crystal  symmetry  case  theory  remark  result
ordered In1.5Al0.5S3  Cm, monoclinic  +1.2% [100]/[010] shear strain  DD-r2SCANH  doubtful: the cells may differ in a second way, such as a distortion that only some of them made, so their differences needn't come from the stated change  calculated energy gap 1.9 eV
hcp Ca  P63/mmc, hexagonal  -  HSE  -  density of electronic states g(E) within roughly 0.4 eV on either side of the Fermi level 0.965 states/eV per atom
CsAlSe3  Cc  -0.8% biaxial strain in the (001) plane  B3LYP  -  volume per atom 37 Å³ per atom
Mg2Si2PAs3  C2  -  LDA  -  CBM effective mass 0.32 m_e
Al2 Ge1 Zr1  I4/mmm, tetragonal  -  HSE  doubtful: it includes the strain energy of another functional's geometry  enthalpy of formation -0.5 eV/atom
ordered Ag2Te0.25Se0.75  P1, triclinic  -  GGA-PBEsol  -  modulus of rigidity (Hill average) 14.58 GPa; Young's modulus (Voigt–Reuss–Hill average) 40.83 GPa; ω_max(Γ) of the simulation cell 186.1 cm⁻¹; energy of mixing ΔE_mix (reference states: Ag2Te and Ag2Se, both in space group P212121) 4.226 meV atom⁻¹; Poisson's ratio (Hill) 0.400; longitudinal acoustic velocity (polycrystalline average) 3.202 km s⁻¹
Ta3Mo3Ge2Si  P-62m  -  LDA  -  volume per atom 15 Å³ per atom
Ga1 Mg2  P63/mmc, hexagonal  -  GGA-PBEsol  -  c-axis resistivity scaling figure of merit (ρ_0λ) 9.572 10⁻¹⁶ Ω m²